Calculated properties

HSE gives an ultrathin sheet of monoclinic CrGaSe₃ (space group P2₁/m, #11) (1L) (remark: doubtful: it includes the strain energy of another functional's geometry) an energy of formation of -0.8 eV/atom.